Calculated properties

Compound, Space group, Method, Calculated energy band gap [eV]
KHS, P21/m, HSE06 hybrid DFT, 4.4
cubic NSe2, No. 204, HSE06+D3(BJ), 0.6